Computed values

formula & case & theory & remark & infrared intensity (per cell, field normal to the surface) [km/mol] \\
\hline
(101) facet of SiO$_2$ (α-cristobalite) terminated by NH$_2$ at an areal density of 4.9 nm⁻² & band of the Si-N stretch of NH2 bonded to Hf and Si (one mode per cell) at the reacting site after the step N-H* + Hf(NEtMe)4 → N-Hf(NEtMe)3* + HNEtMe, 1.6 nm² per periodic cell & PBEsol & not checked against measurements; one of several forms of this termination; the product may have lower forms; less sure, as it couples to atoms that were held & 67 \\
pristine Si(001)(2×1) & band of the symmetric C-H stretch of CH3 bonded to Si (one mode per cell) at the reacting site after the step SiH3CH3(g) → SiH2CH3* + H* (at neighbouring atoms of two dimers in one row (bare Si and bare Ge)), 2.4 nm² per periodic cell & PBEsol & not checked against measurements; the product may have lower forms & 0.1 \\